First-principles data

r2SCAN run on rhombohedral magnesium manganese sulfide MgMn4S8 (space group R-3m, No. 166) finished: 3d-projected local density of states at the Fermi level per eV per manganese atom = 0.29, 3p-projected local density of states at the Fermi level per eV per sulfur atom = 0.20